Calculations on Si-O cleavage by aqueous HO2⁻ (O-O bond preserved) in a Si(OSiH3)F2-OSiH3 cluster representing SiO2 (1 M etchant, 3 more waters treated explicitly, associative channel) with ωB97M-V/SMD//B3LYP-D4 (remark: this method missed its lab check) yield an electronic complexation energy (reactant complex minus separated reactants) of -36.5 kJ mol⁻¹, an electronic energy of intermediate 1 (adduct) referenced to the infinitely separated reactants of -113.6 kJ mol⁻¹, a second-transition-state electronic energy ΔE measured from the isolated reactants (Si–O bond making) of -82.8 kJ mol⁻¹, an electronic energy of the second reaction intermediate (adduct) measured from the reactants at infinite separation of -91.7 kJ mol⁻¹, an E_rel of TS3 (3 H transfers, electronic energy, zero at isolated reactants) of -53.0 kJ mol⁻¹ and a third-intermediate (adduct) electronic energy relative to the reactants at infinite separation of -74.6 kJ mol⁻¹. Calculations on the wet chemical oxidation of the Si-Si bond of Si(SiH3)2(OH)-SiH3 (Si cluster model) with aqueous H2O2 (no further explicit waters, etchant at 1 mol/L, one-step oxidation) with ωB97M-V/SMD//B3LYP-D4 (remark: this method missed its lab check) yield an electronic complexation energy (reactant complex minus separated reactants) of -22.0 kJ mol⁻¹ and an electronic energy of the exit-channel complex relative to the separated-reactant asymptote of -554.7 kJ mol⁻¹. Calculations on the aqueous cleavage of the B-O bond of [B(OH)F2-OSiH3]⁻ (a cluster model of borosilicate glass) by water (3 further explicit waters, in pure water, dissociative path) with ωB97M-V/SMD//B3LYP-D4 (remark: this method missed its lab check) yield an electronic complexation energy (reactant complex minus separated reactants) of -36.6 kJ mol⁻¹, an electronic energy of the intermediate relative to the separated reactants (with the bond broken and nothing in its place) of 51.7 kJ/mol and an electronic energy of the exit-channel complex relative to the separated-reactant asymptote of -23.0 kJ mol⁻¹. Calculations on the aqueous cleavage of the Ge-O bond of Ge(OH)3-OSiH3 (a cluster model of SiGe's oxide) by HF with H3O⁺ (3 further explicit waters, etchant at 1 mol/L, its parts already together, associative path) with ωB97M-V/SMD//B3LYP-D4 (remark: this method missed its lab check) yield an electronic complexation energy (reactant complex minus separated reactants) of -46.7 kJ mol⁻¹, an electronic energy change from the isolated reactants to the first TS (germanium–fluorine bond formation and hydrogen transfer) of -39.2 kJ mol⁻¹, an electronic energy of intermediate 1 (adduct) referenced to the infinitely separated reactants of -61.6 kJ mol⁻¹, an electronic energy of TS2 (H transfer) relative to the separated reactants of -58.6 kJ mol⁻¹, an electronic energy of the second reaction intermediate (adduct) measured from the reactants at infinite separation of -64.7 kJ mol⁻¹ and a relative electronic energy of TS3 (Ge-O scission, separated reactants set to zero) of -51.0 kJ mol⁻¹.